Crystal	Symmetry	Theory	net spin moment [Bohr magnetons per atom]
tetragonal CaLi₂SiO₄	I4̄2m	r2SCAN+rVV10	0.00